Computed values

| Crystal | Symmetry | System | Functional | Calculated band gap Eg [eV] | experiment |
|---|---|---|---|---|---|
| (001) intermetallic AuAl8 surface | I4/mmm | slab thickness = 8.0 Å | HSE06 | 0.00 | - |
| nickel tin antimonide (NiSnSb2) | P3m1 | - | PBEsol+DMFT | 0.00 | - |
| ε-FeSi-type nickel monosilicide | - | - | LDA | 0.00 | NiSi (Pnma): band gap 0 eV (metallic, no gap) |
| (100) intermetallic VCr7 surface | I4/mmm | slab thickness = 4.0 Å | HSE06 | 0.00 | - |